DFT results

reaction Mo((CH3)3CN)2(N(CH3)2)2(g) + 2 NH3(g) → Mo(s) + 3 HN(CH3)2(g) + 3 CH3NCH2(g)
functional: RPBE//rev-vdW-DF2
remark: this method missed its lab check, putting depositions too far uphill
electronic reaction energy: 3.55 eV
reaction free energy with each gas at 1 bar (200 °C): 0.92 eV
reaction free energy with each gas at 1 bar (300 °C): 0.42 eV
reaction free energy with each gas at 1 bar (400 °C): -0.07 eV

reaction Ir(EtCp)(cod)(g) + 9/4 CH3OH(g) → Ir(s) + 15/2 C2H4(g) + 9/4 CO(g), cod: 1,5-cyclooctadiene
functional: RPBE//rev-vdW-DF2
remark: this method missed its lab check, putting depositions too far uphill
electronic reaction energy: 3.73 eV
reaction free energy with each gas at 1 bar (200 °C): -2.28 eV
reaction free energy with each gas at 1 bar (300 °C): -3.39 eV
reaction free energy with each gas at 1 bar (400 °C): -4.49 eV

the reaction Ru(dmpd)2(g) + 39/2 O2(g) → Ru(s) + 14 CO2(g) + 11 H2O(g), dmpd: 2,4-dimethylpentadienyl
functional: r2SCAN+rVV10//rev-vdW-DF2
remark: this method missed its lab check, putting depositions too far uphill
electronic reaction energy: -79.96 eV
reaction free energy with each gas at 1 bar (200 °C): -82.32 eV
reaction free energy with each gas at 1 bar (300 °C): -82.91 eV
reaction free energy with each gas at 1 bar (400 °C): -83.50 eV

reaction Rh(acac)3(g) + 9 HCHO(g) → Rh(s) + 9/2 C2H4(g) + 15 CO(g) + 21/2 H2(g), acac: acetylacetonate
functional: RPBE//rev-vdW-DF2
remark: this method missed its lab check, putting depositions too far uphill
electronic reaction energy: 10.72 eV
reaction free energy with each gas at 1 bar (200 °C): -5.55 eV
reaction free energy with each gas at 1 bar (300 °C): -8.38 eV
reaction free energy with each gas at 1 bar (400 °C): -11.21 eV

Mo(C6H6)2(g) + 2 SiHCl3(g) + 2 H2(g) → MoSi2(s) + 2 C6H6(g) + 6 HCl(g)
functional: RPBE//rev-vdW-DF2
remark: this method missed its lab check, putting depositions too far uphill
electronic reaction energy: 1.03 eV
reaction free energy with each gas at 1 bar (200 °C): -1.03 eV
reaction free energy with each gas at 1 bar (300 °C): -1.45 eV
reaction free energy with each gas at 1 bar (400 °C): -1.87 eV

overall ALD reaction TaCl5(g) + 5 Al(CH3)3(g) → Ta(s) + 5 Al(CH3)2Cl(g) + 5 CH3(g)
functional: rev-vdW-DF2
remark: this method missed its lab check, putting depositions too far uphill
electronic reaction energy: 6.94 eV
reaction free energy with each gas at 1 bar (200 °C): 3.72 eV
reaction free energy with each gas at 1 bar (300 °C): 3.14 eV
reaction free energy with each gas at 1 bar (400 °C): 2.56 eV

reaction Co(CH2CHCH2)(CO)3(g) + 2/3 Si3H8(g) → CoSi2(s) + CH3CHCH2(g) + 3 CO(g) + 13/6 H2(g)
functional: rev-vdW-DF2
remark: this method missed its lab check, putting depositions too far uphill
electronic reaction energy: 0.14 eV
reaction free energy with each gas at 1 bar (200 °C): -2.72 eV
reaction free energy with each gas at 1 bar (300 °C): -3.27 eV
reaction free energy with each gas at 1 bar (400 °C): -3.81 eV

reaction TiCpCl3(g) + 7/4 Si2H6(g) → TiSi2(s) + 3/2 SiCl2(g) + 5/2 C2H4(g) + 11/4 H2(g)
functional: RPBE//rev-vdW-DF2
remark: this method missed its lab check, putting depositions too far uphill
electronic reaction energy: 2.07 eV
reaction free energy with each gas at 1 bar (200 °C): -0.35 eV
reaction free energy with each gas at 1 bar (300 °C): -0.87 eV
reaction free energy with each gas at 1 bar (400 °C): -1.37 eV

the reaction RhH(PF3)4(g) + SiHCl3(g) + 1/2 H2(g) → RhSi(s) + 4 PF3(g) + 3 HCl(g)
functional: RPBE//rev-vdW-DF2
remark: this method missed its lab check, putting depositions too far uphill
electronic reaction energy: 2.10 eV
reaction free energy with each gas at 1 bar (200 °C): -1.37 eV
reaction free energy with each gas at 1 bar (300 °C): -2.04 eV
reaction free energy with each gas at 1 bar (400 °C): -2.69 eV

gas-to-solid reaction forming one NiSi2(s) from Ni(PF3)4(g) and 2 SiH3Cl(g), with 4 PF3(g), 2 H2(g) and 2 HCl(g) as by-products
functional: r2SCAN+rVV10//rev-vdW-DF2
remark: this method missed its lab check, putting depositions too far uphill
electronic reaction energy: 2.79 eV
reaction free energy with each gas at 1 bar (200 °C): -0.78 eV
reaction free energy with each gas at 1 bar (300 °C): -1.44 eV
reaction free energy with each gas at 1 bar (400 °C): -2.11 eV

reaction 50/3 CuAl2(s) + [Cu(Me-amd)]2(g) → 8/3 Al4C3(s) + 56/3 CuAl(s) + 4 AlN(s) + 9 H2(g), Me-amd: N,N'-dimethylacetamidinate
functional: r2SCAN+rVV10//rev-vdW-DF2
remark: this method missed its lab check, putting depositions too far uphill
electronic reaction energy: -17.41 eV
reaction free energy with each gas at 1 bar (200 °C): -22.47 eV
reaction free energy with each gas at 1 bar (300 °C): -23.08 eV
reaction free energy with each gas at 1 bar (400 °C): -23.70 eV